- LaPdCu (space group P-62m): r2SCAN meta-GGA net magnetic moment 0.0 μB per atom
- cadmium indium telluride (CdIn2Te4) (space group R-3m): r²SCAN+rVV10 net magnetic moment 0.0 μB per atom
- Ba2Hg (space group I4/mmm): r²SCAN+rVV10 net magnetic moment 0.0 μB per atom
- TcAlGe (space group I4mm): r2SCAN meta-GGA net magnetic moment 0.0 μB per atom